Computed values

According to GGA-PBEsol, trigonal Cd3 Hg1 Se6 Zn2 (space group P3m1, No. 156) has a Voigt–Reuss–Hill shear modulus of 17.84 GPa, an E_Hill of 48.27 GPa, a C11 of 77.43 GPa, a C12 of 43.80 GPa and a C13 of 38.54 GPa.

At the GGA-PBEsol level, SiGeO4 (space group C2221) shows a Voigt–Reuss–Hill shear modulus of 29.89 GPa, an E_Hill of 55.31 GPa, a maximum zone-centre phonon frequency ω_max of the modelled cell of 1094 cm^-1, a ΔE_mix vs. P41212 SiO2 and P41212 GeO2 of 13.58 meV atom⁻¹, a longitudinal sound velocity vl (polycrystalline) of 4.237 km/s and a transverse elastic wave velocity in the polycrystal of 3.098 km/s.

According to PET-OMat-S (machine-learned potential), tetragonal Hf2 In1 W1 (space group P4/mmm, No. 123) has a Voigt–Reuss–Hill shear modulus of 55.79 GPa, an E_Hill of 145.0 GPa, a C11 of 195.8 GPa, a C12 of 95.12 GPa, a C13 of 100.5 GPa and a C33 of 128.8 GPa.

According to PET-MAD-S 1.6 (machine-learned potential), rhombohedral In3 N8 Sc5 (space group R-3m, No. 166) has a Voigt–Reuss–Hill shear modulus of 125.4 GPa, an E_Hill of 309.2 GPa, a C11 of 391.9 GPa, a C12 of 103.6 GPa, a C13 of 89.67 GPa and a C33 of 389.3 GPa.